r²SCAN predicts that an aluminum–vacancy defect pair (Al_Sc–V_O) in C-type scandium oxide (defect charge +2, Sc site with CN = 6, host d(Sc–O) = 2.08–2.16 Å) (remark: such values missed their lab check, which had only other elements) has an initial-state Sc 2p BE shift vs. pristine bulk (one atom at 2.8 Å from the defect center, lower-valued of 2 distinct environments there) of 0.36 eV, an initial-state ΔE_B(Sc 2p) w.r.t. perfect crystal (one atom at r = 2.8 Å from defect center, higher-valued of 2 site types at this r) of 0.44 eV, an initial-state shift in Sc 2p core-electron binding energy (ΔCEBE) from its perfect-crystal value, for a single atom 3.2 Å from the defect center of 0.37 eV, an initial-state shift in Sc 2p core-electron binding energy (ΔCEBE) from its perfect-crystal value, for a single atom 3.5 Å from the defect center of 0.49 eV and an average change in scandium 2p binding energy from its perfect-crystal value for 2 atoms 3.6 Å from the defect center (initial-state approximation) of 0.60 eV.